Simulation summary

ordered Sr3.5Ca0.5PdO6 in No. 155, free carriers (electrons) | r2SCAN + SOC | Seebeck coefficient at 600 K and a carrier concentration of 1e+18 cm⁻³ -818 uV/K | Seebeck coefficient at 600 K and a carrier concentration of 1e+19 cm⁻³ -620 uV/K | Seebeck coefficient at 600 K and a carrier concentration of 1e+20 cm⁻³ -422 uV/K | Seebeck coefficient at 600 K and a carrier concentration of 1e+21 cm⁻³ -223 uV/K
BaSrMgSi2O7 in No. 4, free carriers (electrons) | HSE06 + SOC | Seebeck coefficient at 600 K and a carrier concentration of 1e+18 cm⁻³ -483 uV/K | Seebeck coefficient at 600 K and a carrier concentration of 1e+19 cm⁻³ -287 uV/K | Seebeck coefficient at 600 K and a carrier concentration of 1e+20 cm⁻³ -116 uV/K
KNaS2O7 in P-1, electrons | HSE06 + SOC | Seebeck coefficient at 600 K and a carrier concentration of 1e+18 cm⁻³ -509 uV/K | Seebeck coefficient at 600 K and a carrier concentration of 1e+19 cm⁻³ -313 uV/K | Seebeck coefficient at 600 K and a carrier concentration of 1e+20 cm⁻³ -136 uV/K
Rb5SiO4(OH) in No. 12, hole carriers | r2SCAN + SOC (remark: The holes are so heavy that they may hop rather than move in bands, which the calculation assumes) | Seebeck coefficient at 600 K and a carrier concentration of 1e+18 cm⁻³ 816 uV/K | Seebeck coefficient at 600 K and a carrier concentration of 1e+19 cm⁻³ 618 uV/K | Seebeck coefficient at 600 K and a carrier concentration of 1e+20 cm⁻³ 420 uV/K | Seebeck coefficient at 600 K and a carrier concentration of 1e+21 cm⁻³ 220 uV/K
NaNbSe2 in No. 194, free carriers (electrons) | HSE06 + SOC | Seebeck coefficient at 600 K and a carrier concentration of 1e+18 cm⁻³ -678 uV/K | Seebeck coefficient at 600 K and a carrier concentration of 1e+19 cm⁻³ -480 uV/K | Seebeck coefficient at 600 K and a carrier concentration of 1e+20 cm⁻³ -286 uV/K | Seebeck coefficient at 600 K and a carrier concentration of 1e+21 cm⁻³ -114 uV/K
AgMoO3F in No. 11, free carriers (electrons) | HSE06 + SOC | Seebeck coefficient at 600 K and a carrier concentration of 1e+18 cm⁻³ -736 uV/K | Seebeck coefficient at 600 K and a carrier concentration of 1e+19 cm⁻³ -538 uV/K | Seebeck coefficient at 600 K and a carrier concentration of 1e+20 cm⁻³ -344 uV/K | Seebeck coefficient at 600 K and a carrier concentration of 1e+21 cm⁻³ -176 uV/K
BaCdPF in P4/nmm, electrons | HSE06 + SOC | Seebeck coefficient at 600 K and a carrier concentration of 1e+18 cm⁻³ -463 uV/K | Seebeck coefficient at 600 K and a carrier concentration of 1e+19 cm⁻³ -269 uV/K | Seebeck coefficient at 600 K and a carrier concentration of 1e+20 cm⁻³ -106 uV/K
ZnSb2 in No. 14, free carriers (electrons) | r2SCAN + SOC (remark: The undoped crystal's own electrons and holes change the coefficient by 10 μV/K or more up to 10¹⁸ per cm³ at 600 K and up to 10¹⁹ at 900 K, and the second set's often at heavier doping and lower temperature too. Those values hang on the gap, and on giving electrons and holes the same relaxation time. r2SCAN usually makes a gap too narrow. HSE06 gives these bands a gap of 0.80 eV) | Seebeck coefficient at 600 K and a carrier concentration of 1e+18 cm⁻³ -481 uV/K | Seebeck coefficient at 600 K and a carrier concentration of 1e+19 cm⁻³ -355 uV/K | Seebeck coefficient at 600 K and a carrier concentration of 1e+20 cm⁻³ -187 uV/K | Seebeck coefficient at 600 K and a carrier concentration of 1e+21 cm⁻³ -56 uV/K
MgSn(SO4)2 in C2/m, electrons | HSE06 + SOC | Seebeck coefficient at 600 K and a carrier concentration of 1e+18 cm⁻³ -714 uV/K | Seebeck coefficient at 600 K and a carrier concentration of 1e+19 cm⁻³ -516 uV/K | Seebeck coefficient at 600 K and a carrier concentration of 1e+20 cm⁻³ -320 uV/K | Seebeck coefficient at 600 K and a carrier concentration of 1e+21 cm⁻³ -138 uV/K
BaAu2Te2 in No. 141, hole carriers | r2SCAN + SOC | Seebeck coefficient at 600 K and a carrier concentration of 1e+18 cm⁻³ 591 uV/K | Seebeck coefficient at 600 K and a carrier concentration of 1e+19 cm⁻³ 394 uV/K | Seebeck coefficient at 600 K and a carrier concentration of 1e+20 cm⁻³ 208 uV/K | Seebeck coefficient at 600 K and a carrier concentration of 1e+21 cm⁻³ 69 uV/K
Pr2BiN in No. 129, free carriers (electrons) | r2SCAN + SOC (remark: The undoped crystal's own electrons and holes change the coefficient by 10 μV/K or more up to 10²⁰ per cm³ at 300 K, up to 10²⁰ at 600 K and up to 10²¹ at 900 K, and the second set's often at heavier doping and lower temperature too. Those values, of which some even have their sign reversed, hang on the overlap, and on giving electrons and holes the same relaxation time. r2SCAN can close a real gap. In the DFT code and without spin-orbit coupling, HSE06 gives these bands no gap) | Seebeck coefficient at 600 K and a carrier concentration of 1e+18 cm⁻³ 1 uV/K | Seebeck coefficient at 600 K and a carrier concentration of 1e+19 cm⁻³ 0 uV/K | Seebeck coefficient at 600 K and a carrier concentration of 1e+20 cm⁻³ -9 uV/K | Seebeck coefficient at 600 K and a carrier concentration of 1e+21 cm⁻³ -54 uV/K
CuAlSiSe4 in No. 82, hole carriers | HSE06 + SOC | Seebeck coefficient at 600 K and a carrier concentration of 1e+18 cm⁻³ 773 uV/K | Seebeck coefficient at 600 K and a carrier concentration of 1e+19 cm⁻³ 575 uV/K | Seebeck coefficient at 600 K and a carrier concentration of 1e+20 cm⁻³ 377 uV/K | Seebeck coefficient at 600 K and a carrier concentration of 1e+21 cm⁻³ 186 uV/K
mullite-type Bi2Ga4O9, hole carriers | r2SCAN + SOC | Seebeck coefficient at 600 K and a carrier concentration of 1e+18 cm⁻³ 830 uV/K | Seebeck coefficient at 600 K and a carrier concentration of 1e+19 cm⁻³ 632 uV/K | Seebeck coefficient at 600 K and a carrier concentration of 1e+20 cm⁻³ 433 uV/K | Seebeck coefficient at 600 K and a carrier concentration of 1e+21 cm⁻³ 233 uV/K
ZnInAlF6 in No. 74, hole carriers | HSE06 + SOC (remark: The holes are so heavy that they may hop rather than move in bands, which the calculation assumes) | Seebeck coefficient at 600 K and a carrier concentration of 1e+18 cm⁻³ 808 uV/K | Seebeck coefficient at 600 K and a carrier concentration of 1e+19 cm⁻³ 609 uV/K | Seebeck coefficient at 600 K and a carrier concentration of 1e+20 cm⁻³ 410 uV/K | Seebeck coefficient at 600 K and a carrier concentration of 1e+21 cm⁻³ 207 uV/K
PdSnS in No. 29, free carriers (electrons) | r2SCAN + SOC (remark: The undoped crystal's own electrons and holes change the coefficient by 10 μV/K or more up to 10¹⁸ per cm³ at 300 K, up to 10¹⁹ at 600 K and up to 10²⁰ at 900 K, and the second set's often at heavier doping and lower temperature too. Those values hang on the gap, and on giving electrons and holes the same relaxation time. r2SCAN usually makes a gap too narrow. HSE06 gives these bands a gap of 0.33 eV) | Seebeck coefficient at 600 K and a carrier concentration of 1e+18 cm⁻³ -90 uV/K | Seebeck coefficient at 600 K and a carrier concentration of 1e+19 cm⁻³ -153 uV/K | Seebeck coefficient at 600 K and a carrier concentration of 1e+20 cm⁻³ -181 uV/K | Seebeck coefficient at 600 K and a carrier concentration of 1e+21 cm⁻³ -72 uV/K
Sr2YTaO6 in No. 87, hole carriers | r2SCAN + SOC | Seebeck coefficient at 600 K and a carrier concentration of 1e+18 cm⁻³ 877 uV/K | Seebeck coefficient at 600 K and a carrier concentration of 1e+19 cm⁻³ 678 uV/K | Seebeck coefficient at 600 K and a carrier concentration of 1e+20 cm⁻³ 480 uV/K | Seebeck coefficient at 600 K and a carrier concentration of 1e+21 cm⁻³ 281 uV/K